Calculated properties

Al₂Au (No. 225), N interstitial migration / PBEsol on rescaled r2SCAN geometries (remark: not checked against measurements) / migration barrier for diffusion in three dimensions (without zero-point energy): 0.36 eV / migration barrier for diffusion in three dimensions (with zero-point energy from r2SCAN): 0.34 eV
GaAs (P63mc), inversion domain boundary of the type IDB* on (11-20), repeated every 30 Å / r²SCAN (remark: not checked against measurements) / theoretical band gap without the fault: 0.964 eV
a 5-atom Ru cluster on Cu(111), unreacted with the surface / RPBE (remark: the same calculation in r2SCAN+rVV10 missed its lab check; the program warned about an electronic state; its magnetic state differs between methods) / energy of the heaped or upright form less the flat-lying form: -0.07 eV
wurtzite AlN with Zn on 4.17% of the cation sites and Ti on 4.17% of the cation sites, stress-free, one quasi-random Al44Zn2Ti2N48 cell / r2SCAN+rVV10 (remark: this method missed its lab check) / optical permittivity perpendicular to c: 4.42 / optical permittivity along c: 4.67
a-InGaZnO₄ at a low density of 5.53 g/cm³, Zn atom (bonded to 4 O at 1.84 to 2.19 Å), melt-quench model no. 8, without defects / HSE06 on r2SCAN geometries (remark: such values missed their lab check; a learned potential made the glass) / quadrupole coupling C_Q of ⁶⁷Zn: -41.9 MHz
bulk tetragonal (P42/nmc) HfO2, clamped to the polar phase's lattice in its (100) plane, pseudocubic indices, fourfold axis in the plane along the polar phase's long axis / LDA on r2SCAN+rVV10 geometries (remark: not checked against measurements) / energy relative to the polar phase at that lattice: 81 meV per formula unit
gaseous Sn(OMe)2, name: dimethoxotin / binary-encounter-Bethe (BEB) theory on Hartree-Fock orbitals with an ωB97M-V threshold (remark: not checked against measurements) / total electron-impact ionization cross section at 70 eV: 12.3 Å² / total electron-impact ionization cross section at 100 eV: 12.1 Å² / total electron-impact ionization cross section at 200 eV: 9.76 Å² / total electron-impact ionization cross section at 500 eV: 5.80 Å² / total electron-impact ionization cross section at 1000 eV: 3.53 Å²
periodic (110) heterostructure of rutile-structured TiO₂ and ZrO₂, 1 and 1 cation planes in turn, stress-free, space group Pc, the ideal rutile cell's axes a ≤ b / r2SCAN+rVV10 (remark: not checked against measurements) / lattice constant a: 4.752 Å / lattice constant b: 4.752 Å / lattice constant c: 3.133 Å / volume per formula unit: 35.37 Å³ / largest deviation of a cell angle from 90°: 1.3 degrees
Rh on Pt's site in free-standing monolayer 1T-PtS2 / dielectric-dependent range-separated hybrid r2SCAN (remark: such values missed their lab check) / transition level above valence band (+1/0): 0.21 eV / transition level below conduction band (+1/0): 2.95 eV / transition level relative to the vacuum level (+1/0): -7.05 eV / transition level above valence band (0/-1): 1.20 eV / transition level below conduction band (0/-1): 1.96 eV / transition level relative to the vacuum level (0/-1): -6.06 eV
β-Si₃N₄(0001) surface with 6.0 NH₂ and 6.0 NH groups per nm², etch step (*N)2(*NH)Si(NH2) + HBr(g) → (*N)2(*NH)SiBr + NH3(g) (HBr replacing NH2), 1.50 nm² supercell / HSE06-D3(BJ)//r2SCAN+rVV10 (remark: r2SCAN+rVV10 missed its lab check on barriers; a higher saddle may lie on the way; the saddle covers only a later part of the step) / activation barrier (from the start of the path): 1.99 eV / transition-state energy (relative to the separated reactants): 0.73 eV
isolated neutral Be–Be atom pair, lowest electronic state identified / scalar-relativistic r2SCAN / highest occupied orbital energy (0.6 Å apart): -6.36 eV / highest occupied orbital energy (0.7 Å apart): -6.13 eV / highest occupied orbital energy (0.8 Å apart): -5.95 eV / highest occupied orbital energy (0.9 Å apart): -5.84 eV / highest occupied orbital energy (1 Å apart): -5.79 eV / highest occupied orbital energy (1.1 Å apart): -5.60 eV
an O vacancy with added NH near the interface of amorphous SiO2 on amorphous InGaZnO4 (model 2), 1.3 Å into the amorphous InGaZnO4 from interface 2 / HSE06 (remark: one site in one model; a lower structure may be missing; the passivant doesn't stay bonded at the defect; includes a wider rearrangement of the stack; an unsure charge correction; not checked against measurements) / binding energy (positive if bound) relative to a free NH radical (Fermi level at the VBM of amorphous InGaZnO4): 4.39 eV / binding energy (positive if bound) relative to a free NH radical (Fermi level at mid-gap of amorphous InGaZnO4): 1.76 eV
ligand substitution in aqueous medium ([Ti(OH)₄(H₂O)₂] + C₆H₁₃NO₄ ⇄ [Ti(C₆H₁₁NO₄)(OH)₂] + 4 H₂O), ligand, in any protonation state: bicinate / ωB97M-V/C-PCM//B3LYP-D4 with no outer waters (remark: not checked against measurements, and ωB97M-V/SMD's mean absolute error on binding constants is 8.1 log units) / log10 of the equilibrium constant at 25 °C: 15.5
Al₄W (No. 8), relaxed using the r2SCAN functional, c the shortest axis and b the longest / PBEsol + Boltzmann transport with a constant mean free path (remark: not checked against measurements) / transverse orbital magnetoresistance Δρ/ρ (averaged over three axes, with field times mean free path at 100 T nm): 1.3 % / transverse orbital magnetoresistance Δρ/ρ (averaged over three axes, with field times mean free path at 1000 T nm): 42 % / longitudinal orbital magnetoresistance Δρ/ρ (averaged over three axes, with field times mean free path at 100 T nm): 0.40 % / longitudinal orbital magnetoresistance Δρ/ρ (averaged over three axes, with field times mean free path at 1000 T nm): 12 %
OH-terminated α-cristobalite SiO₂(101) (single silanols, 4.9 OH/nm²), bis(ethylcyclopentadienyl)ruthenium adsorbed on a full inhibitor layer of (dimethylamino)trimethylsilane (bound by SiMe3(NMe2) + H* → SiC3H9* + C2H7N; 2.5 per nm²), 1.63 nm² supercell, gas pressure 10 Pa / transition-state theory on ωB97M-V//r2SCAN+rVV10 (remark: not checked against measurements; with estimated vibrations) / log10 of the equilibrium fractional coverage by the intact molecule, ignoring reactions (250 °C): -8.3
Ru (No. 194), one-dimensional strain normal to (112̄0), laterally clamped / r²SCAN (remark: past the first instability in r2SCAN) / strain energy (at 12% tensile strain): 252.9 meV/atom / strain energy (at 15% tensile strain): 360.2 meV/atom / strain energy (at 18% tensile strain): 472.6 meV/atom / strain energy (at 21% tensile strain): 586.0 meV/atom / strain energy (at 24% tensile strain): 697.2 meV/atom
4H-SiC (P63mc), Ti on Si's site next to a vacancy of Si, 4H polytype, charge -2, spin 1, on the hexagonal site of Si and the quasi-cubic site of Si, about Cs symmetry, nucleus: Si with 4 C at 1.84 to 1.91 Å, 3.65 Å from the atom with the most spin / HSE06 (remark: the isotropic part lacks core polarization) / principal ²⁹Si hyperfine value (smallest in size): 12.1 MHz / principal ²⁹Si hyperfine value (middle in size): 12.2 MHz / principal ²⁹Si hyperfine value (largest in size): 12.5 MHz
gas-phase reaction ScCp2(SiH3) → ScCp2 + SiH3 / a collision-limit estimate on PBE0-D3(BJ) (remark: not checked against measurements) / log10 of an upper bound on the high-pressure rate constant in s⁻¹ (200 °C): -8.3 / log10 of an upper bound on the high-pressure rate constant in s⁻¹ (300 °C): -3.7 / log10 of an upper bound on the high-pressure rate constant in s⁻¹ (400 °C): -0.6
reaction NH₃* + I* → NH₂* + HI* on the Al/Rh-terminated RhAl(110) surface / optB88-vdW//rev-vdW-DF2 (remark: the same calculation in rev-vdW-DF2 missed its lab check) / activation barrier from the separately adsorbed reactants: 1.72 eV
Si0.5Ge0.5(100)-(2×1), with one H on each dimer atom, etch step (*Ge)2GeF2 + HF(g) → (*Ge)GeF3 + *GeH (HF breaking the Ge-Ge back bond; once the site has reacted with 1 HF), 1.22 nm² cell / transition-state theory on ωB97M-V//r2SCAN+rVV10 with a CCSD(T) cluster correction (remark: r2SCAN+rVV10 missed its lab check on barriers; one random arrangement of the alloy) / log10 of the rate of crossing the barrier in s⁻¹ (from the gas at 1 Torr, per free site, 25 °C): -26.6 / log10 of the rate of crossing the barrier in s⁻¹ (from the gas at 1 Torr, per free site, 250 °C): -13.9 / log10 of the rate of crossing the barrier in s⁻¹ (from the gas at 1 Torr, per free site, 600 °C): -7.0 / log10 of the rate constant of crossing the barrier in s⁻¹ (from the adsorbed state, 25 °C): -23.2 / log10 of the rate constant of crossing the barrier in s⁻¹ (from the adsorbed state, 250 °C): -7.8 / log10 of the rate constant of crossing the barrier in s⁻¹ (from the adsorbed state, 600 °C): 0.4
B-doped wurtzite Al₀.₆₇Sc₀.₃₃N with B on 12.5% of cation sites, zero stress, single Al₂₆Sc₁₆B₆N₄₈ SQS, lowest-energy unconstrained switching path found, 48 f.u. reversed / HSE06 on r2SCAN+rVV10 geometries / theoretical band gap (at the transition state): 3.7 eV
Si4O5N2 on Si(001), O atom (bonded to 2 Si at 1.68 Å with an angle of 145°; 3.7 Å from the defect's centre; 2.7 Å into the amorphous Si4O5N2 from the interface) at interstitial H (charge +1; 4.9 Å into the amorphous Si4O5N2 from the interface) in a stack / HSE06 ΔSCF (remark: atoms' shifts narrowly missed their lab check; one small model of the interface) / core-level O 1s binding-energy shift (relative to the same atom without the defect): 0.47 eV
aqueous cleavage of the Si-H bond of SiH(SiH3)2-H (a cluster model of silicon) by OH⁻ with N(CH3)4⁺, 3 additional explicit water molecules, 1 M preassociated etchant, associative pathway / r2SCAN-D4/SMD//B3LYP-D4 (remark: this method missed its lab check; no saddle was found, so a constrained structure stands in for it) / Gibbs energy of the second transition state relative to the separated reactants (Si-H breaks, 25 °C): 66.9 kJ/mol
second transition state in the aqueous cleavage of the Si-O bond of SiF-O at a corner of the cage Si4O6, whose other corners bear H (a cluster model of SiO2) by HF, 3 further explicit waters, etchant at 1 mol/L, associative path; at this point: Si-O breaks and H transfer / ωB97M-V/SMD//B3LYP-D4 / Si-O Wiberg bond order (bond to the leaving group): 0.35 / intrinsic atomic orbital charge on the central Si: 1.99 e / intrinsic atomic orbital charge on the leaving O: -0.92 e